Simulation summary

We ran PBEsol on TaZnGaMg (#119) and found that its resistivity times mean free path, ρλ (mean over directions) is 10.85 10⁻¹⁶ Ω m², its resistivity times mean free path, ρλ (in the basal plane) is 13.56 10⁻¹⁶ Ω m², its resistivity times mean free path, ρλ (along c) is 7.750 10⁻¹⁶ Ω m², its Poisson's ratio (Hill average) is 0.292, its longitudinal speed of sound in a polycrystal is 4.571 km/s and its transverse speed of sound in a polycrystal is 2.476 km/s.